Calculated properties

[DFT-HSE06] β-gallia, C–vacancy defect pair (C_O–Va_O), 3-fold Ga-coordinated O site (mean distance 1.91 Å) and 4-fold Ga-coordinated O site (mean distance 2.01 Å), total magnetic moment 0 μB for q = +2 and 1 μB for q = +1, metastable configuration for q = +2 (remark: one charge is never the lowest (negative U); such energies were too low in their lab check): vertical PL energy, conduction band electron captured by the defect at q = +2 = 1.47 eV, vertical photoionization energy for electron emission from charge state +1 = 3.34 eV